scalar-relativistic LDA run on isolated neutral H–Rh atom pair, lowest electronic state found, classical scattering by the repulsive part of the potential, by centre-of-mass energy (remark: not checked against measurements) finished: momentum-transfer cross section at 100 eV = 1.02 Å², momentum-transfer cross section at 300 eV = 0.509 Å², momentum-transfer cross section at 1000 eV = 0.181 Å², momentum-transfer cross section at 3000 eV = 0.0577 Å²
scalar-relativistic ωB97M-V run on isolated neutral Ag–Os atom pair, lowest electronic state found, classical scattering by the repulsive part of the potential, by centre-of-mass energy (remark: not checked against measurements) finished: momentum-transfer cross section at 100 eV = 5.21 Å², momentum-transfer cross section at 300 eV = 3.43 Å², momentum-transfer cross section at 1000 eV = 2.03 Å², momentum-transfer cross section at 3000 eV = 1.15 Å²
scalar-relativistic Hartree-Fock run on isolated neutral He–Tl atom pair, lowest electronic state found, classical scattering by the repulsive part of the potential, by centre-of-mass energy (remark: not checked against measurements) finished: momentum-transfer cross section at 100 eV = 1.94 Å², momentum-transfer cross section at 300 eV = 0.985 Å², momentum-transfer cross section at 1000 eV = 0.422 Å², momentum-transfer cross section at 3000 eV = 0.168 Å²
scalar-relativistic ωB97M-V run on isolated neutral Sn–Ba atom pair, lowest electronic state found, classical scattering by the repulsive part of the potential, by centre-of-mass energy (remark: not checked against measurements) finished: momentum-transfer cross section at 100 eV = 6.13 Å², momentum-transfer cross section at 300 eV = 3.81 Å², momentum-transfer cross section at 1000 eV = 2.13 Å², momentum-transfer cross section at 3000 eV = 1.13 Å²
scalar-relativistic ωB97M-V run on isolated neutral Cu–Lu atom pair, lowest electronic state found, classical scattering by the repulsive part of the potential, by centre-of-mass energy (remark: not checked against measurements) finished: momentum-transfer cross section at 100 eV = 4.10 Å², momentum-transfer cross section at 300 eV = 2.66 Å², momentum-transfer cross section at 1000 eV = 1.55 Å², momentum-transfer cross section at 3000 eV = 0.874 Å²
scalar-relativistic ωB97M-V run on an isolated pair of neutral F and Mo atoms, lowest electronic state found, classical scattering by the repulsive part of the potential, by centre-of-mass energy (remark: not checked against measurements) finished: momentum-transfer cross section at 100 eV = 2.67 Å², momentum-transfer cross section at 300 eV = 1.64 Å², momentum-transfer cross section at 1000 eV = 0.851 Å², momentum-transfer cross section at 3000 eV = 0.389 Å²
scalar-relativistic r2SCAN run on isolated neutral Ru–Cd atom pair, lowest electronic state found, classical scattering by the repulsive part of the potential, by centre-of-mass energy (remark: not checked against measurements) finished: momentum-transfer cross section at 100 eV = 5.11 Å², momentum-transfer cross section at 300 eV = 3.24 Å², momentum-transfer cross section at 1000 eV = 1.84 Å², momentum-transfer cross section at 3000 eV = 1.02 Å²
scalar-relativistic r2SCAN run on isolated neutral Br–Pd atom pair, lowest electronic state found, classical scattering by the repulsive part of the potential, by centre-of-mass energy (remark: not checked against measurements) finished: momentum-transfer cross section at 100 eV = 4.51 Å², momentum-transfer cross section at 300 eV = 2.95 Å², momentum-transfer cross section at 1000 eV = 1.65 Å², momentum-transfer cross section at 3000 eV = 0.863 Å²
scalar-relativistic PBE0 run on isolated neutral Ca–W atom pair, lowest electronic state found, classical scattering by the repulsive part of the potential, by centre-of-mass energy (remark: not checked against measurements) finished: momentum-transfer cross section at 100 eV = 4.21 Å², momentum-transfer cross section at 300 eV = 2.64 Å², momentum-transfer cross section at 1000 eV = 1.45 Å², momentum-transfer cross section at 3000 eV = 0.762 Å²
scalar-relativistic PBE0 run on isolated neutral Sc–I atom pair, lowest electronic state found, classical scattering by the repulsive part of the potential, by centre-of-mass energy (remark: not checked against measurements) finished: momentum-transfer cross section at 100 eV = 4.98 Å², momentum-transfer cross section at 300 eV = 2.96 Å², momentum-transfer cross section at 1000 eV = 1.48 Å², momentum-transfer cross section at 3000 eV = 0.742 Å²
scalar-relativistic ωB97M-V run on isolated neutral Li–Zr atom pair, lowest electronic state found, classical scattering by the repulsive part of the potential, by centre-of-mass energy (remark: not checked against measurements) finished: momentum-transfer cross section at 100 eV = 2.04 Å², momentum-transfer cross section at 300 eV = 1.03 Å², momentum-transfer cross section at 1000 eV = 0.434 Å², momentum-transfer cross section at 3000 eV = 0.160 Å²
scalar-relativistic MP2 run on isolated neutral Ag–Tl atom pair, lowest electronic state found, classical scattering by the repulsive part of the potential, by centre-of-mass energy (remark: not checked against measurements) finished: momentum-transfer cross section at 100 eV = 5.81 Å², momentum-transfer cross section at 300 eV = 3.81 Å²